First-principles data

| crystal | symmetry | system | expt. | theory | density of states within about 0.2 eV of the Fermi energy [states/eV per atom] | Fermi velocity averaged over the Fermi surface [10⁵ m/s] | spin polarization around the Fermi energy [%] | largest atomic spin magnetic moment [Bohr magnetons] | energy relative to the unstrained structure [meV/atom] | uniaxial stress (+ tensile, − compressive) [GPa] |
|---|---|---|---|---|---|---|---|---|---|---|
| L10 NiFe | P4/mmm | +0.8% uniaxial strain along [001] | unstrained Fe0.5Ni0.5 (alloy, Fm-3m): ordered moment 2.6 μB (for Fe, neutron diffraction and magnetometry) | GGA-PBEsol | 0.639 | 4.565 | -30.62 | 2.530 | 0.477 | 1.783 |